DFT results

Crystal & Space group & System & Theory & Remark & Result \\
\hline
La4Hf2TiO12 & R-3 & - & MACE-MPA-0 (machine-learned potential) & - & V/N 13.3 Å³/atom \\
hexagonal Ba$_{4}$SrIn$_{6}$ & P$\bar{6}$m2 & neutral interstitial N, 33-atom cell, from the pure elements & r2SCAN+rVV10 & - & ΔE$_{f}$ -0.82 eV \\
orthorhombic Ir$_{2}$Rh(001) & Immm & 12.1 Å film & HSE06 & - & calculated bandgap 0.00 eV \\
In4P2AsSb & Pm & neutral P vacancy (site 4 of 4), 32-atom cell & r²SCAN & - & average outward movement of the atoms coordinating the defect site -0.103 Å; largest displacement of a host atom 0.699 Å \\
hexagonal Pd$_{3}$Au$_{2}$In$_{3}$ & P6$_{3}$/mcm & - & r²SCAN & - & electronic density of states near the Fermi level (within about 0.4 eV) 0.410 states/eV per atom \\
tetragonal TiAg$_{2}$Al(110) & P4/mmm & 6.3 Å film & r2SCAN+rVV10 & doubtful: it includes the strain energy of another functional's geometry & γ$_{surf}$ 1.52 J/m2 \\
monoclinic Ag$_{7}$Au$_{2}$Cu & Pm & - & r²SCAN & - & V/N 16.8 Å³/atom \\
HgZn2STeSe & Cm & - & Stillinger-Weber (force field) & - & G$_{Hill}$ 26.45 GPa; Hill-averaged Young's modulus 70.50 GPa; Γ-point frequency of the computational cell's topmost phonon branch 415.5 1/cm; mixing energy relative to HgZn$_{2}$SSe$_{2}$ and HgZn$_{2}$STe$_{2}$ in the P3m1 structure 4.6 meV per atom; Voigt-Reuss-Hill Poisson ratio ν$_{VRH}$ 0.333; longitudinal sound velocity v$_{l}$ (polycrystalline) 4.102 km s⁻¹ \\
tetragonal Y$_{5}$PdCu$_{4}$(110) & P4/mmm & 7.3 Å film & PET-OMAD-S (machine-learned potential) & - & γ$_{surf}$ 1.04 J/m2 \\
InGa2BAs4 & R3m & (11-20) surface, 9.8 Å film & HSE06 & - & calculated bandgap 1.05 eV \\
Ba$_{2}$AuP & - & (110)-oriented film, about 8 Å thick (on the ordered crystal's own axes) & HSE06 & - & calculated minimum direct energy gap 0.702 eV \\
tetragonal ordered AlP$_{0.2}$Sb$_{0.8}$(100) & I$\bar{4}$ & 9.5 Å film & LDA & - & EA 4.64 eV \\